First-principles data

crystal, space group, case, theory, result
ScNiCu, I4mm, -, DFT-LDA, electronic density of states near the Fermi level (within about 0.2 eV) 0.731 states/eV per atom; ⟨v_F⟩ 3.280 10⁵ m/s
Ir3Zn, P-6m2, "neutral vacancy on the zinc sublattice, calculated in a cell of 36 atoms", SOGGA, electronic density of states near the Fermi level (within about 0.4 eV) 1.029 states/eV per atom